formula; case; theory; remark; density of atomic contacts across the interface between film-side Ti and electrode-side O [per nm²]; shortest contact distance between film Ti and electrode O atoms [Å]; average Ti(film)–O(electrode) bond length [Å]; density of atomic contacts across the interface between film-side O and electrode-side Sr [per nm²]; shortest contact distance between film O and electrode Sr atoms [Å]; average O(film)–Sr(electrode) bond length [Å]
short-circuited asymmetric capacitor of tetragonal BaTiO3 (001) (P4mm) on SrRuO3(001) with SrO termination, topped by Pd(001); 17 cation planes thick, ending in TiO2, cubic perovskite SrRuO3 and fcc Pd strained to fit the film, abrupt single-domain model, polarized away from the top interface, at the interface that the polarization points toward; r2SCAN+rVV10; not checked against measurements; 6.4; 1.82; 1.82; 25.4; 2.83; 2.83